Simulation summary

Formula & Space group & System & Functional & Remark & Result \\
\hline
Zr5Pb3O & P63/mcm & neutral Pb-on-Zr antisite (17-fold site), 36-atom cell & DFT-r2SCAN & - & average DOS within approximately ±0.4 eV of the Fermi level 0.483 states/eV per atom \\
orthorhombic perovskite YbVO₃ & - & (001) face, 5.2-Å-thick slab & DFT-PBEsol & - & average DOS within approximately ±0.2 eV of the Fermi level 0.913 states/eV per atom; spin polarization around the Fermi energy 94.81 % \\
MnCo4Ni8 & C2/m & - & DFT-PBEsol & without LO-TO splitting & highest phonon wavenumber at q = 0 (without LO–TO splitting) 294 cm-1 \\
trigonal InGa₇Te₃Se₅ & P3m1, No. 156 & Sn_{Ga} defect (site 3 of 7), 1 of 21 replaced & HSE06+D3(BJ) & - & computed maximum bandgap in the neighbourhood of the Fermi energy 0.770 eV; largest single-site spin moment (m_max) 0.140 μB \\